DFT results

Crystal, Symmetry, Theory, V/N [A^3/atom]
Mo3RaSe3, "P63/m, No. 176", r²SCAN+rVV10, 23.1
Ta3RbO6, "P-62m, No. 189", r²SCAN+rVV10, 15.8